First-principles data

Cu2PS5 in P1
functional: r2SCAN+rVV10
elastic tensor component C24: -5.9 GPa
elastic tensor component C25: -1.9 GPa
elastic tensor component C26: -5.8 GPa
elastic tensor component C34: -10.7 GPa
elastic tensor component C35: -15.9 GPa
elastic tensor component C36: 0.0 GPa

Cu2ScAlO4 in P-3m1
functional: r2SCAN
elastic tensor component C11: 240 GPa
elastic tensor component C12: 83.4 GPa
elastic tensor component C13: 105 GPa
elastic tensor component C33: 487 GPa
elastic tensor component C44: 28.8 GPa
elastic tensor component C14: -3.7 GPa

GeTe4Zr in Cmc2_1
functional: r2SCAN+rVV10
elastic tensor component C44: 18.8 GPa
elastic tensor component C55: 22.2 GPa
elastic tensor component C66: 15.2 GPa

Li2ZnSnSe4 in Pc
functional: r2SCAN
elastic tensor component C11: 67.8 GPa
elastic tensor component C12: 20.1 GPa
elastic tensor component C13: 20.3 GPa
elastic tensor component C22: 60.0 GPa
elastic tensor component C23: 27.6 GPa
elastic tensor component C33: 51.2 GPa

As4Ca2HfZr in P2/m
functional: r2SCAN
elastic tensor component C44: 63.8 GPa
elastic tensor component C55: 63.3 GPa
elastic tensor component C66: 55.0 GPa
elastic tensor component C15: -19.4 GPa
elastic tensor component C25: 19.6 GPa
elastic tensor component C35: 0.0 GPa

Lu2TiO5 in Pnma
functional: r2SCAN
elastic tensor component C11: 236 GPa
elastic tensor component C12: 99.5 GPa
elastic tensor component C13: 99.8 GPa
elastic tensor component C22: 261 GPa
elastic tensor component C23: 129 GPa
elastic tensor component C33: 261 GPa

Fe3Se4S2 in Pm
functional: r2SCAN
elastic tensor component C11: 294 GPa
elastic tensor component C12: 60.1 GPa
elastic tensor component C13: 47.9 GPa
elastic tensor component C22: 263 GPa
elastic tensor component C23: 66.4 GPa
elastic tensor component C33: 287 GPa

HfNiSi2Zr in C2/m
functional: r2SCAN
elastic tensor component C44: 117 GPa
elastic tensor component C55: 97.8 GPa
elastic tensor component C66: 108 GPa
elastic tensor component C15: -15.6 GPa
elastic tensor component C25: 14.2 GPa
elastic tensor component C35: 9.1 GPa